Computed values

HgPbSTe (R3m) / SevenNet-0 (machine-learned potential) / average volume per atom 35.3 Å³/atom
K$_{4}$LiCuAsBi (Cm) / r2SCAN / average volume per atom 32.2 Å³/atom